First-principles data

Calculations on the Cs-Tl-Bi compound Cs2Tl3Bi (No. 15) with r2SCAN yield a principal EFG component Vzz at the Cs site of 3.36 ×10²¹ V/m², an asymmetry parameter of the electric field gradient at Cs of 0.98, a magnitude of CQ(Cs) of 0.279 MHz, a highest Cs NQR frequency of 0.054 MHz, a principal EFG component Vzz at the Bi site of -36.0 ×10²¹ V/m² and an asymmetry parameter of the electric field gradient at Bi of 0.74.
Calculations on Y5Mo2O12 (yttrium molybdenum oxide) (No. 12) with r2SCAN+U yield a principal EFG component Vzz at the Mo site of 8.12 ×10²¹ V/m², an asymmetry parameter of the electric field gradient at Mo of 0.29, a magnitude of CQ(Mo) of 4.32 MHz and a highest Mo NQR frequency of 1.28 MHz.